First-principles data

Mo on the Ni site at the (101) twin boundary in MnP-type NiSi (boundary loaded with 0.99 solute atoms per nm²) was studied in DFT-PBEsol (remark: a lower structure may exist; the functionals differ on the solute's moment), where its m_Mo, magnetic moment of the Mo solute equals 0.00 μB.